* alpha-Al2O3, C_O-C_Al pair, charge 0, spin 1/2, about C1 symmetry, nucleus: O with 4 Al at 1.86 to 1.98 Å, 2.78 Å from the atom with the most spin: hybrid DFT (HSE06) principal ¹⁷O hyperfine value (smallest in size) -9.95 MHz, principal ¹⁷O hyperfine value (middle in size) -10.0 MHz, principal ¹⁷O hyperfine value (largest in size) -28.2 MHz, core-polarization part of the isotropic ¹⁷O hyperfine coupling 4.62 MHz